{"compound": "CaBeGe", "space_group": "P4/nmm", "method": "DFT (r2SCAN)", "formation energy [eV per atom]": -0.45}
{"compound": "Heusler SnNi₂Lu", "space_group": "No. 225", "method": "DFT (r2SCAN)", "formation energy [eV per atom]": -0.47}